Simulation summary

PBEsol gives cubic Sn3C5 in P-43m, cubic an average DOS within approximately ±0.4 eV of the Fermi level of 0.183 states/eV per atom. LDA gives tetragonal Zr2Ir(101) surface in I4/mcm, tetragonal (t_film = 10.6 Å) an electron work function of 3.49 eV.